Formula & Space group & Functional & Result \\
\hline
Ca$_2$RuO$_4$ (dicalcium ruthenate) & Pbca, No. 61 & r2SCAN meta-GGA & rms displacement at 298 K (Ca, a) 0.094 Å; rms displacement at 298 K (Ca, b) 0.087 Å; rms displacement at 298 K (Ca, c) 0.072 Å; rms displacement at 298 K (Ru, a) 0.064 Å; rms displacement at 298 K (Ru, b) 0.061 Å; rms displacement at 298 K (Ru, c) 0.063 Å \\
CuBa$_2$F$_6$ & Cmce, No. 64 & r2SCAN meta-GGA & rms displacement at 298 K (F, a) 0.128 Å; rms displacement at 298 K (F, b) 0.128 Å; rms displacement at 298 K (F, c) 0.144 Å \\
ZnGa$_2$S$_4$ (zinc thiogallate) & P$\bar{4}$2m, No. 111 & r2SCAN meta-GGA & rms displacement at 298 K (Zn, c) 0.098 Å; rms displacement at 298 K (Zn, perpendicular to c) 0.108 Å; rms displacement at 298 K (Ga, c) 0.099 Å; rms displacement at 298 K (Ga, perpendicular to c) 0.093 Å; rms displacement at 298 K (S, c) 0.095 Å; rms displacement at 298 K (S, perpendicular to c) 0.096 Å \\
orthorhombic calcium tin oxide & - & r2SCAN meta-GGA & rms displacement at 298 K (Ca, a) 0.076 Å; rms displacement at 298 K (Ca, b) 0.086 Å; rms displacement at 298 K (Ca, c) 0.080 Å; rms displacement at 298 K (Sn, a) 0.053 Å; rms displacement at 298 K (Sn, b) 0.053 Å; rms displacement at 298 K (Sn, c) 0.055 Å \\
LaCrSe3 & Pnma & r2SCAN meta-GGA & rms displacement at 298 K (La, a) 0.099 Å; rms displacement at 298 K (La, b) 0.073 Å; rms displacement at 298 K (La, c) 0.091 Å; rms displacement at 298 K (Cr, a) 0.080 Å; rms displacement at 298 K (Cr, b) 0.077 Å; rms displacement at 298 K (Cr, c) 0.079 Å \\
YbHCl & P4/nmm, No. 129 & r2SCAN meta-GGA & rms displacement at 298 K (Yb, c) 0.109 Å; rms displacement at 298 K (Yb, perpendicular to c) 0.084 Å; rms displacement at 298 K (H, c) 0.149 Å; rms displacement at 298 K (H, perpendicular to c) 0.145 Å; rms displacement at 298 K (Cl, c) 0.109 Å; rms displacement at 298 K (Cl, perpendicular to c) 0.097 Å \\
V$_2$Mn$_2$BaO$_8$ & I4$_1$/acd, No. 142 & r2SCAN+U & rms displacement at 298 K (Ba, c) 0.118 Å; rms displacement at 298 K (Ba, perpendicular to c) 0.093 Å; rms displacement at 298 K (Mn, c) 0.078 Å; rms displacement at 298 K (Mn, perpendicular to c) 0.085 Å; rms displacement at 298 K (V, c) 0.078 Å; rms displacement at 298 K (V, perpendicular to c) 0.075 Å \\
Mn$_2$Ba$_3$S$_6$ & I4/mmm, No. 139 & r2SCAN+rVV10 & rms displacement at 298 K (Ba, c) 0.096 Å; rms displacement at 298 K (Ba, perpendicular to c) 0.103 Å; rms displacement at 298 K (Mn, c) 0.095 Å; rms displacement at 298 K (Mn, perpendicular to c) 0.089 Å; rms displacement at 298 K (S, c) 0.109 Å; rms displacement at 298 K (S, perpendicular to c) 0.105 Å \\
Mg$_2$SrBaSi$_2$ & P4mm, No. 99 & r2SCAN meta-GGA & rms displacement at 298 K (Si, c) 0.103 Å; rms displacement at 298 K (Si, perpendicular to c) 0.093 Å \\
orthorhombic Ni$_2$BaP$_4$ & - & r2SCAN meta-GGA & rms displacement at 298 K (Ba, a) 0.072 Å; rms displacement at 298 K (Ba, b) 0.094 Å; rms displacement at 298 K (Ba, c) 0.115 Å; rms displacement at 298 K (Ni, a) 0.082 Å; rms displacement at 298 K (Ni, b) 0.075 Å; rms displacement at 298 K (Ni, c) 0.070 Å \\
MgNa$_4$Ge$_2$Se$_6$ & C2, No. 5 & r2SCAN meta-GGA & rms displacement at 298 K (Ge, a) 0.095 Å; rms displacement at 298 K (Ge, b) 0.102 Å; rms displacement at 298 K (Ge, c) 0.104 Å; rms displacement at 298 K (Se, a) 0.119 Å; rms displacement at 298 K (Se, b) 0.116 Å; rms displacement at 298 K (Se, c) 0.116 Å \\
SnPtCa & Pnma, No. 62 & r2SCAN meta-GGA & rms displacement at 298 K (Sn, a) 0.094 Å; rms displacement at 298 K (Sn, b) 0.083 Å; rms displacement at 298 K (Sn, c) 0.085 Å \\
Ni$_3$Ba$_2$O$_8$ & C2/m, No. 12 & r2SCAN+U & rms displacement at 298 K (O, a) 0.092 Å; rms displacement at 298 K (O, b) 0.084 Å; rms displacement at 298 K (O, c) 0.084 Å \\
Ag$_3$Ho$_2$CsTe$_5$ & Cmcm, No. 63 & r2SCAN+rVV10 & rms displacement at 298 K (Cs, a) 0.144 Å; rms displacement at 298 K (Cs, b) 0.138 Å; rms displacement at 298 K (Cs, c) 0.138 Å; rms displacement at 298 K (Ag, a) 0.148 Å; rms displacement at 298 K (Ag, b) 0.145 Å; rms displacement at 298 K (Ag, c) 0.160 Å \\
SrH$_4$P$_2$O$_6$ & P$\bar{1}$, No. 2 & r2SCAN+rVV10 & rms displacement at 298 K (Sr, a) 0.096 Å; rms displacement at 298 K (Sr, b) 0.086 Å; rms displacement at 298 K (Sr, c) 0.126 Å; rms displacement at 298 K (H, a) 0.182 Å; rms displacement at 298 K (H, b) 0.177 Å; rms displacement at 298 K (H, c) 0.175 Å \\
AgBiOTe & P4/nmm & r2SCAN meta-GGA & rms displacement at 298 K (Te, c) 0.099 Å; rms displacement at 298 K (Te, perpendicular to c) 0.108 Å \\